Relaxed structures from a DFT study of interstitial He at the Si core of the Frank partial of vacancy type in SiC (P63mc)

They can include metastable forms and reference structures, such as a clean host or a free molecule. Learned potentials proposed many of the starting structures, and made any amorphous part.

The defect in the dipole's cell (C360HeSi360), relaxed in r2SCAN:
721
Lattice="15.9459 -19.0004 0.0069 16.0182 19.0004 0.1043 0 0 12.3107" pbc="T T T"
Si 21.267 -10.885 0.046
C 15.935 -9.069 0.033
Si 19.468 -8.44 0.049
C 14.188 -6.486 0.049
C 21.25 -8.998 0.052
Si 24.797 -8.036 0.065
C 19.467 -6.556 0.069
Si 15.973 -5.93 0.065
Si 21.22 -5.881 0.075
C 16.018 -4.06 0.098
C 21.22 -4.024 0.094
C 10.702 -3.706 0.066
Si 17.779 -3.442 0.102
Si 22.953 -3.363 0.091
Si 12.54 -3.335 0.098
C 17.856 -1.569 0.135
C 23.048 -1.51 0.112
Si 16.12 -0.937 0.148
C 8.99 2.868 0.119
C 19.513 3.412 0.13
Si 21.28 3.956 0.112
Si 16.035 4.058 0.14
C 10.692 5.609 0.115
Si 7.122 5.748 0.068
C 21.292 5.826 0.088
C 16.013 5.931 0.115
Si 12.46 6.38 0.115
Si 17.775 6.569 0.105
C 7.13 7.656 0.067
C 12.469 8.259 0.097
C 17.77 8.462 0.086
Si 10.661 8.688 0.088
Si 15.993 9.081 0.089
C 10.663 10.571 0.07
C 12.683 -1.51 0.178
Si 10.974 -0.868 0.229
Si 21.311 -0.943 0.151
C 16.122 0.929 0.177
C 21.363 0.899 0.22
Si 19.581 1.544 0.178
Si 14.387 1.552 0.197
C 14.296 3.412 0.154
Si 10.735 3.749 0.151
C 11.04 0.92 0.288
Si 9.22 1.027 0.397
Si 6.357 0.231 1.228
C 7.994 -3.318 1.409
Si 4.457 -2.305 1.427
C 4.496 -0.356 1.355
C 25.352 0.381 1.389
C 16.801 -16.747 1.485
C 18.628 -14.197 1.527
C 13.249 -14.028 1.511
Si 15.046 -13.481 1.521
C 15.048 -11.564 1.547
C 9.734 -11.096 1.523
Si 13.292 -10.814 1.542
C 7.944 -8.39 1.502
Si 11.512 -8.145 1.54
C 6.162 -5.676 1.48
Si 7.966 -5.224 1.465
C 2.628 -2.9 1.457
Si 24.209 -1.126 1.541
Si 0.813 0.329 1.452
C 6.354 2.287 1.483
Si 2.677 2.882 1.479
Si 20.414 -13.517 1.552
C 20.405 -11.588 1.577
Si 18.611 -10.996 1.566
C 18.596 -9.098 1.583
C 13.266 -8.925 1.558
C 23.925 -8.746 1.604
Si 16.827 -8.456 1.579
Si 22.115 -8.312 1.598
C 16.835 -6.568 1.602
C 22.11 -6.447 1.61
C 11.513 -6.264 1.557
Si 18.599 -5.942 1.611
Si 13.332 -5.83 1.59
Si 23.861 -5.729 1.611
C 18.628 -4.07 1.636
C 13.388 -3.982 1.633
C 23.836 -3.92 1.614
Si 15.17 -3.418 1.642
Si 20.374 -3.414 1.639
Si 9.811 -3.009 1.608
Si 25.478 -2.984 1.607
C 29.116 -2.928 1.596
C 30.937 -0.298 1.583
Si 27.266 0.506 1.562
C 27.399 2.524 1.582
Si 29.216 3.034 1.593
Si 8.041 3.311 1.633
Si 23.922 3.756 1.553
C 8.034 5.221 1.619
C 23.953 5.618 1.577
C 18.649 5.925 1.643
Si 25.766 6.009 1.61
Si 9.78 6.101 1.646
Si 20.426 6.494 1.625
C 9.8 7.985 1.629
Si 7.984 8.375 1.607
C 15.124 8.426 1.632
C 20.423 8.38 1.614
Si 23.997 8.72 1.608
Si 13.33 8.947 1.632
Si 18.659 9.074 1.62
C 13.318 10.849 1.614
C 18.643 10.974 1.608
Si 11.508 11.309 1.606
Si 22.202 11.413 1.603
Si 16.859 11.635 1.609
C 11.49 13.23 1.595
C 16.84 13.558 1.595
Si 13.218 14.095 1.597
Si 18.638 14.175 1.585
Si 14.984 16.762 1.58
C 15.264 -1.554 1.684
C 20.452 -1.552 1.681
Si 13.54 -0.914 1.714
Si 18.709 -0.942 1.68
C 13.563 0.928 1.745
C 18.717 0.924 1.708
Si 16.97 1.562 1.705
C 11.68 3.324 1.701
C 22.125 3.337 1.66
C 16.904 3.438 1.678
Si 13.411 3.993 1.688
Si 18.654 4.049 1.667
C 13.374 5.845 1.657
Si 15.128 6.539 1.65
C 9.944 -1.177 1.798
Si 11.825 1.509 1.801
Si 22.212 1.49 1.838
C 8.76 -0.067 2.046
C 7.281 -0.56 2.615
Si 24.507 1.251 2.822
Si 7.177 -2.51 2.904
Si 3.574 0.307 2.931
C 14.059 -16.687 3.026
Si 15.888 -16.093 3.029
Si 8.845 -7.85 3.041
C 8.828 -5.95 3.021
Si 5.31 -4.948 3.013
C 5.344 -3.003 2.975
C 1.733 -0.322 2.978
C 3.596 2.239 3.009
Si 5.411 2.909 3.032
C 15.923 -14.169 3.056
Si 17.721 -13.554 3.069
Si 12.392 -13.294 3.053
C 17.721 -11.636 3.097
C 12.388 -11.38 3.074
Si 15.946 -10.967 3.092
Si 21.267 -10.887 3.124
Si 10.64 -10.567 3.064
C 15.934 -9.072 3.11
C 21.25 -9 3.132
C 10.599 -8.676 3.073
Si 14.176 -8.363 3.103
Si 19.471 -8.437 3.127
Si 24.8 -8.045 3.147
C 19.473 -6.55 3.146
C 14.188 -6.486 3.127
C 24.8 -6.178 3.147
Si 15.973 -5.93 3.143
Si 10.655 -5.571 3.095
Si 26.517 -5.262 3.146
C 10.701 -3.707 3.143
Si 22.981 -3.329 3.141
C 26.487 -3.329 3.143
Si 28.163 -2.332 3.132
C 23.144 -1.431 3.116
C 28.101 -0.271 3.113
Si 29.989 0.359 3.115
C 24.723 3.072 3.089
Si 26.563 3.322 3.124
C 5.39 4.872 3.083
C 26.613 5.247 3.144
Si 7.122 5.748 3.146
Si 23.086 6.313 3.127
C 7.13 7.655 3.144
C 23.082 8.193 3.142
Si 21.326 8.949 3.149
C 10.666 10.566 3.148
C 21.304 10.842 3.143
Si 19.538 11.585 3.143
C 14.145 13.499 3.139
C 19.526 13.506 3.127
Si 15.928 14.191 3.133
C 15.906 16.12 3.12
Si 17.732 16.753 3.102
Si 21.228 -5.873 3.15
C 16.017 -4.06 3.175
C 21.24 -4.006 3.167
Si 17.778 -3.44 3.179
Si 12.539 -3.335 3.176
C 17.85 -1.567 3.211
Si 16.116 -0.935 3.224
Si 21.346 -0.923 3.21
C 16.125 0.931 3.243
C 8.99 2.868 3.197
C 14.296 3.412 3.229
C 19.503 3.417 3.209
Si 10.735 3.749 3.228
Si 21.265 3.977 3.192
Si 16.035 4.057 3.214
C 10.692 5.608 3.192
C 21.286 5.84 3.166
C 16.014 5.931 3.19
Si 12.461 6.379 3.193
Si 17.775 6.569 3.179
C 12.471 8.257 3.174
C 17.771 8.462 3.162
Si 10.663 8.685 3.166
Si 15.994 9.08 3.166
C 15.975 10.984 3.151
Si 14.174 11.557 3.151
C 12.681 -1.509 3.254
Si 10.973 -0.867 3.307
C 21.284 0.908 3.331
Si 19.547 1.546 3.265
Si 14.388 1.552 3.269
C 11.039 0.921 3.365
Si 9.219 1.027 3.474
Si 6.357 0.231 4.307
C 4.497 -0.357 4.435
Si 7.966 -5.225 4.542
C 7.994 -3.318 4.487
C 2.628 -2.901 4.537
Si 4.457 -2.305 4.505
Si 0.797 0.326 4.527
C 25.26 0.45 4.451
C 16.792 -16.751 4.562
C 18.624 -14.2 4.604
C 13.24 -14.036 4.588
Si 15.038 -13.486 4.599
Si 20.412 -13.518 4.629
C 15.045 -11.568 4.624
C 9.734 -11.1 4.599
Si 18.61 -10.997 4.642
Si 13.288 -10.82 4.618
C 13.264 -8.929 4.634
C 7.944 -8.39 4.579
Si 11.511 -8.145 4.618
C 11.513 -6.264 4.634
C 6.162 -5.676 4.558
Si 24.213 -1.109 4.624
Si 27.19 0.531 4.606
C 6.354 2.286 4.561
Si 2.673 2.879 4.556
Si 23.886 3.788 4.641
C 20.404 -11.589 4.654
C 18.596 -9.098 4.659
C 23.924 -8.751 4.682
Si 16.827 -8.457 4.655
Si 22.117 -8.311 4.674
C 16.836 -6.568 4.678
C 22.112 -6.444 4.686
Si 18.601 -5.94 4.687
Si 13.331 -5.83 4.667
Si 23.861 -5.72 4.682
C 18.631 -4.068 4.71
C 13.387 -3.982 4.71
C 23.834 -3.9 4.68
Si 15.169 -3.417 4.718
Si 20.38 -3.412 4.709
Si 9.811 -3.009 4.686
Si 25.484 -2.977 4.683
C 29.106 -2.929 4.676
C 20.468 -1.551 4.736
Si 18.712 -0.941 4.747
C 30.902 -0.303 4.655
C 27.375 2.52 4.659
Si 29.197 3.028 4.67
Si 8.041 3.31 4.711
C 22.097 3.354 4.742
Si 18.643 4.055 4.743
C 8.034 5.221 4.697
C 23.94 5.637 4.66
C 13.375 5.844 4.735
C 18.645 5.93 4.72
Si 25.76 6.001 4.683
Si 9.781 6.1 4.724
Si 15.129 6.539 4.727
Si 20.42 6.507 4.702
C 9.801 7.985 4.708
Si 7.984 8.373 4.686
C 15.126 8.425 4.709
C 20.42 8.389 4.691
Si 23.997 8.719 4.684
Si 13.332 8.946 4.709
Si 18.658 9.076 4.698
C 13.32 10.847 4.693
C 18.641 10.976 4.686
Si 11.51 11.303 4.687
Si 22.201 11.412 4.68
Si 16.857 11.635 4.687
C 11.493 13.22 4.679
C 16.839 13.558 4.674
Si 13.214 14.094 4.677
Si 18.637 14.174 4.664
Si 14.972 16.759 4.659
C 15.26 -1.553 4.759
Si 13.537 -0.913 4.79
C 13.563 0.929 4.818
C 18.683 0.925 4.787
Si 16.949 1.563 4.782
C 11.68 3.325 4.778
C 16.895 3.44 4.755
Si 13.411 3.993 4.765
C 9.945 -1.177 4.876
Si 11.824 1.51 4.877
Si 22.16 1.508 4.918
C 8.761 -0.067 5.124
C 7.282 -0.56 5.693
Si 24.462 1.27 5.931
Si 7.178 -2.51 5.982
Si 3.57 0.306 6.007
C 14.047 -16.687 6.102
Si 15.881 -16.095 6.105
C 15.92 -14.17 6.133
Si 17.719 -13.555 6.146
Si 12.386 -13.296 6.13
Si 10.639 -10.568 6.141
C 10.599 -8.677 6.15
Si 8.844 -7.852 6.119
C 8.828 -5.951 6.098
Si 5.311 -4.949 6.09
C 5.344 -3.004 6.053
C 1.721 -0.323 6.053
C 3.594 2.238 6.085
Si 5.41 2.909 6.109
C 17.719 -11.637 6.174
C 12.386 -11.382 6.152
Si 15.944 -10.968 6.168
Si 21.266 -10.887 6.201
C 15.933 -9.073 6.186
C 21.25 -9 6.208
Si 14.175 -8.364 6.179
Si 19.47 -8.438 6.203
Si 24.799 -8.045 6.222
C 19.472 -6.551 6.223
C 14.188 -6.487 6.203
C 24.798 -6.178 6.218
Si 15.972 -5.93 6.219
Si 21.227 -5.875 6.226
Si 10.655 -5.571 6.173
Si 26.514 -5.262 6.224
C 21.236 -4.01 6.24
C 10.702 -3.706 6.221
Si 22.973 -3.33 6.212
C 26.48 -3.332 6.223
Si 28.146 -2.324 6.211
C 23.12 -1.43 6.178
C 28.042 -0.261 6.181
Si 29.957 0.362 6.19
C 24.699 3.088 6.167
Si 26.545 3.326 6.198
C 5.389 4.872 6.16
C 26.606 5.247 6.221
Si 7.122 5.748 6.223
C 21.277 5.856 6.242
Si 23.078 6.328 6.208
C 7.13 7.655 6.223
C 23.079 8.202 6.221
C 17.771 8.464 6.241
Si 10.663 8.685 6.245
Si 21.323 8.953 6.229
Si 15.993 9.081 6.245
C 10.665 10.568 6.229
C 21.303 10.844 6.221
C 15.973 10.985 6.23
Si 14.173 11.559 6.23
Si 19.538 11.585 6.222
C 14.142 13.502 6.22
C 19.526 13.506 6.205
Si 15.925 14.192 6.212
C 15.899 16.122 6.199
Si 17.727 16.753 6.179
C 16.015 -4.06 6.251
Si 17.776 -3.441 6.252
Si 12.54 -3.334 6.254
C 17.846 -1.568 6.278
C 12.683 -1.509 6.333
Si 16.113 -0.934 6.297
Si 21.325 -0.925 6.277
C 16.11 0.931 6.322
Si 14.38 1.553 6.347
Si 19.507 1.551 6.334
C 8.991 2.868 6.275
C 14.293 3.413 6.308
C 19.486 3.422 6.286
Si 10.736 3.749 6.306
Si 21.24 4 6.268
Si 16.032 4.059 6.293
C 10.693 5.608 6.27
C 16.013 5.933 6.269
Si 12.462 6.379 6.271
Si 17.775 6.571 6.259
C 12.471 8.257 6.252
Si 10.974 -0.867 6.385
C 11.041 0.921 6.443
C 21.233 0.908 6.392
Si 9.221 1.027 6.552
Si 6.357 0.231 7.383
C 4.496 -0.357 7.51
C 16.793 -16.748 7.636
C 6.162 -5.676 7.636
Si 7.966 -5.225 7.62
C 7.995 -3.318 7.565
C 2.627 -2.901 7.613
Si 4.457 -2.305 7.582
Si 0.791 0.329 7.602
C 25.201 0.457 7.567
C 6.354 2.286 7.638
Si 2.673 2.88 7.632
C 18.626 -14.199 7.68
C 13.239 -14.033 7.666
Si 15.039 -13.484 7.677
Si 20.413 -13.518 7.706
C 15.045 -11.566 7.702
C 20.404 -11.588 7.732
C 9.734 -11.098 7.676
Si 18.61 -10.996 7.718
Si 13.288 -10.819 7.695
C 18.595 -9.098 7.735
C 13.264 -8.928 7.711
Si 16.826 -8.456 7.731
C 7.943 -8.39 7.658
Si 11.511 -8.146 7.695
C 11.513 -6.264 7.712
Si 13.332 -5.83 7.744
C 23.829 -3.916 7.746
Si 24.166 -1.123 7.692
C 30.885 -0.296 7.731
Si 27.163 0.558 7.706
C 27.368 2.528 7.732
Si 29.196 3.033 7.747
Si 23.873 3.808 7.714
C 23.935 5.65 7.738
Si 18.637 14.174 7.741
Si 14.965 16.765 7.737
C 23.924 -8.746 7.761
Si 22.115 -8.311 7.751
C 16.834 -6.569 7.754
C 22.108 -6.446 7.763
Si 18.598 -5.943 7.764
Si 23.859 -5.727 7.754
C 18.624 -4.072 7.786
C 13.388 -3.981 7.788
Si 15.171 -3.417 7.796
Si 20.37 -3.42 7.781
Si 9.812 -3.009 7.763
Si 25.466 -2.975 7.754
C 29.095 -2.914 7.757
C 15.265 -1.552 7.839
C 20.437 -1.562 7.794
Si 18.693 -0.941 7.818
Si 8.041 3.31 7.788
C 16.892 3.441 7.836
C 22.075 3.381 7.803
Si 13.411 3.993 7.845
Si 18.64 4.056 7.826
C 8.034 5.221 7.775
C 13.375 5.845 7.814
C 18.644 5.931 7.801
Si 25.758 6.005 7.762
Si 9.781 6.101 7.801
Si 15.128 6.539 7.807
Si 20.42 6.504 7.788
C 9.8 7.985 7.785
Si 7.984 8.375 7.764
C 15.124 8.427 7.788
C 20.421 8.387 7.774
Si 23.996 8.719 7.765
Si 13.33 8.948 7.787
Si 18.658 9.076 7.778
C 13.316 10.851 7.771
C 18.642 10.975 7.764
Si 11.506 11.312 7.769
Si 22.201 11.413 7.759
Si 16.858 11.636 7.765
C 11.484 13.235 7.766
C 16.84 13.558 7.751
Si 13.209 14.102 7.758
Si 13.541 -0.913 7.869
C 13.564 0.929 7.901
C 18.658 0.925 7.861
Si 22.079 1.534 7.94
Si 16.935 1.563 7.86
C 11.68 3.324 7.857
C 9.945 -1.177 7.953
Si 11.825 1.509 7.957
C 8.762 -0.067 8.202
C 7.282 -0.559 8.77
Si 24.245 1.331 8.924
C 5.344 -3.003 9.13
Si 7.178 -2.51 9.059
C 1.725 -0.321 9.125
Si 3.571 0.307 9.082
C 14.066 -16.67 9.176
Si 15.893 -16.087 9.18
C 15.927 -14.163 9.21
Si 17.724 -13.551 9.222
Si 12.392 -13.288 9.21
C 12.388 -11.376 9.231
Si 15.949 -10.963 9.244
Si 10.639 -10.567 9.219
C 10.599 -8.676 9.228
Si 8.845 -7.851 9.197
C 8.828 -5.951 9.176
Si 5.311 -4.948 9.168
C 23.045 -1.511 9.214
C 3.595 2.24 9.162
Si 5.411 2.909 9.186
C 24.708 3.092 9.223
C 5.39 4.873 9.238
C 17.723 -11.634 9.251
Si 21.267 -10.885 9.279
C 15.934 -9.07 9.263
C 21.25 -8.998 9.287
Si 14.176 -8.362 9.255
Si 19.468 -8.44 9.281
Si 24.796 -8.036 9.303
C 19.467 -6.556 9.301
C 14.188 -6.486 9.28
C 24.791 -6.163 9.302
Si 15.973 -5.93 9.297
Si 21.219 -5.882 9.304
Si 10.656 -5.57 9.25
Si 26.502 -5.235 9.312
C 16.017 -4.06 9.33
C 21.219 -4.025 9.316
C 10.702 -3.706 9.299
Si 17.779 -3.442 9.333
Si 22.951 -3.362 9.272
Si 12.541 -3.334 9.332
C 26.449 -3.282 9.318
Si 28.143 -2.303 9.3
Si 21.285 -0.941 9.327
C 28.043 -0.206 9.294
Si 29.963 0.384 9.278
Si 26.555 3.334 9.268
C 26.608 5.252 9.299
C 10.692 5.609 9.348
Si 7.122 5.748 9.301
C 21.282 5.842 9.332
C 16.013 5.932 9.349
Si 23.083 6.315 9.298
Si 12.46 6.38 9.349
Si 17.775 6.57 9.34
C 7.13 7.655 9.3
C 23.081 8.194 9.304
C 12.469 8.259 9.33
C 17.77 8.463 9.321
Si 10.661 8.688 9.322
Si 21.325 8.95 9.31
Si 15.993 9.081 9.323
C 10.661 10.571 9.306
C 21.304 10.842 9.3
C 15.973 10.985 9.307
Si 14.173 11.56 9.306
Si 19.539 11.585 9.299
C 14.145 13.503 9.294
C 19.527 13.506 9.282
Si 15.927 14.193 9.287
C 15.902 16.123 9.271
Si 17.729 16.754 9.254
C 17.854 -1.568 9.364
C 12.684 -1.509 9.411
Si 16.118 -0.935 9.38
He 25.809 -0.797 9.436
C 16.119 0.931 9.411
C 21.195 0.895 9.432
Si 19.492 1.545 9.404
Si 14.384 1.552 9.431
C 8.991 2.868 9.353
C 14.294 3.412 9.388
C 19.492 3.418 9.367
Si 10.735 3.749 9.384
Si 21.255 3.981 9.356
Si 16.033 4.058 9.375
Si 10.975 -0.867 9.463
C 11.041 0.921 9.522
Si 9.221 1.027 9.63
Si 6.357 0.231 10.46
C 7.994 -3.318 10.642
C 4.496 -0.356 10.586
C 16.799 -16.745 10.714
C 13.267 -13.999 10.745
C 7.944 -8.39 10.736
C 6.162 -5.676 10.713
Si 7.966 -5.224 10.698
C 2.628 -2.9 10.689
Si 4.457 -2.305 10.659
Si 0.804 0.331 10.675
C 23.887 0.719 10.685
C 6.354 2.287 10.716
Si 2.676 2.882 10.71
C 18.628 -14.196 10.758
Si 15.056 -13.465 10.754
Si 20.414 -13.517 10.784
C 15.055 -11.553 10.779
C 20.405 -11.588 10.809
C 9.733 -11.099 10.754
Si 18.611 -10.996 10.797
Si 13.294 -10.813 10.772
C 18.595 -9.099 10.814
C 13.266 -8.924 10.788
C 23.923 -8.745 10.838
Si 16.826 -8.456 10.81
Si 22.117 -8.305 10.83
Si 11.512 -8.145 10.773
C 16.833 -6.568 10.833
C 22.112 -6.435 10.842
C 11.514 -6.263 10.79
Si 18.598 -5.943 10.843
Si 13.332 -5.83 10.822
Si 23.861 -5.697 10.839
C 23.823 -3.867 10.84
Si 9.812 -3.009 10.841
C 29.11 -2.92 10.827
Si 23.879 -1.102 10.818
C 30.915 -0.293 10.801
C 27.446 2.627 10.81
Si 29.246 3.079 10.819
Si 23.915 3.752 10.807
C 23.946 5.614 10.828
Si 25.761 6.004 10.84
Si 7.984 8.376 10.841
Si 23.997 8.719 10.843
C 13.317 10.85 10.847
C 18.642 10.975 10.842
Si 11.507 11.312 10.841
Si 22.202 11.413 10.836
Si 16.858 11.636 10.842
C 11.49 13.233 10.832
C 16.84 13.559 10.827
Si 13.215 14.1 10.83
Si 18.638 14.175 10.818
Si 14.977 16.766 10.809
C 18.627 -4.071 10.867
C 13.388 -3.981 10.866
Si 15.171 -3.418 10.875
Si 20.376 -3.42 10.867
Si 25.442 -2.878 10.86
C 15.266 -1.554 10.918
C 20.461 -1.557 10.896
Si 13.541 -0.914 10.948
Si 18.709 -0.944 10.908
Si 27.302 0.669 10.944
Si 22.146 1.437 10.932
Si 8.041 3.311 10.866
C 11.68 3.324 10.935
C 22.128 3.3 10.88
C 16.899 3.438 10.916
Si 13.411 3.993 10.923
Si 18.647 4.051 10.905
C 8.034 5.221 10.852
C 13.374 5.845 10.892
C 18.646 5.927 10.881
Si 9.78 6.101 10.879
Si 15.128 6.54 10.885
Si 20.423 6.499 10.868
C 9.799 7.986 10.863
C 15.124 8.427 10.865
C 20.421 8.384 10.852
Si 13.329 8.948 10.865
Si 18.658 9.075 10.856
C 9.945 -1.177 11.031
C 13.564 0.928 10.981
C 18.693 0.922 10.959
Si 11.825 1.509 11.035
Si 16.956 1.561 10.951
C 8.761 -0.067 11.279
C 7.281 -0.559 11.847
Si 25.094 1.186 11.997
Si 7.178 -2.51 12.137
Si 5.311 -4.948 12.245
C 5.344 -3.003 12.208
C 1.73 -0.32 12.204
Si 3.573 0.308 12.161
C 3.596 2.24 12.241
C 14.075 -16.673 12.256
Si 15.898 -16.085 12.262
C 15.931 -14.161 12.289
Si 17.726 -13.55 12.302
Si 12.409 -13.273 12.287
C 17.724 -11.633 12.33
C 12.395 -11.367 12.308
Si 15.95 -10.962 12.325
Si 10.641 -10.567 12.297
C 10.599 -8.676 12.305
Si 14.176 -8.362 12.335
Si 8.845 -7.85 12.274
C 8.828 -5.95 12.254
Si 10.655 -5.57 12.328
Si 5.411 2.91 12.264
C 24.781 3.024 12.312
C 5.39 4.873 12.316
C 15.906 16.123 12.349
Si 17.732 16.755 12.332
C 24.796 -6.164 12.374
Si 26.512 -5.241 12.372
C 26.478 -3.294 12.368
Si 28.178 -2.313 12.368
C 28.194 -0.25 12.382
Si 30.026 0.367 12.359
Si 26.605 3.388 12.364
C 26.628 5.282 12.384
Si 23.089 6.311 12.368
C 23.082 8.192 12.379
Si 21.327 8.949 12.386
C 21.305 10.842 12.377
C 15.974 10.985 12.384
Si 14.174 11.559 12.383
Si 19.539 11.585 12.377
C 14.146 13.501 12.37
C 19.527 13.506 12.36
Si 15.929 14.193 12.364
